Formula & Space group & System & Method & Remark & Net moment [μB per atom] \\
\hline
rhombohedral magnesium nickel gallium oxide Mg2NiGaO6 & R3 & +1% (0001) biaxial strain, out-of-plane dimension fixed & DFT (PBEsol) & - & 0.1 \\
monoclinic strontium iron niobium oxide Sr2FeNbO6 & C2/m & ε_[010] = +2.4%, uniaxial & MS-PBEl & not the ground state & 0.1 \\
monoclinic chromium zirconium sulfide Cr2ZrS4 & C2/m & ferromagnetic (100) sheets with alternating magnetization & vdW-DF2 & - & 0.0 \\
TbOF & R-3m & - & GAM & - & 2.0 \\